Formula; System; Functional; Remark; Transition level above valence band of amorphous InGaZn4O7 (+5/+4) [eV]
O-site C near the a-HfO2/a-InGaZn4O7 interface; a-InGaZn4O7 side of interface 1, d = 3.7 Å; HISS; "one site in one model; one charge is only metastable; includes a wider rearrangement of the stack; an unsure charge correction; the same calculation in HSE06 missed its lab check"; -1.71